Calculated properties

With MVS, we obtain for chromium tetraboride (Immm) (-0.8% uniaxial strain along [100]) a mean density of states in a window of roughly ±0.2 eV centred on E_F of 0.094 states/eV per atom.

Calculations on CaAgLaGa (F-43m) with LAK yield a ΔH_f of -0.44 eV atom⁻¹.

With r²SCAN, we obtain for Sc2ZnSnO6 (R3) a total (electronic + ionic) dielectric constant of 16.8.

Calculations on TiRhPtIn (I-4m2) (on the lattice of ScRhPtIn) with r²SCAN yield a calculated bandgap energy of 0.00 eV.

With HSE06, we obtain for Zr2Ni2Sn (Cmmm) (-0.75% biaxial strain in the (010) plane) a calculated bandgap energy of 0.00 eV.

Calculations on Pb4S2SeTe (P4mm) with SCAN yield a ΔH_f of -0.50 eV atom⁻¹.

Calculations on Zr4InO2Se (P-6m2) with PBEsol (remark: doubtful) yield a λ of 1.287.

Calculations on Cs2Rb2OBr2 (I4/mmm) with PBEsol yield a ΔH_f of -1.54 eV atom⁻¹.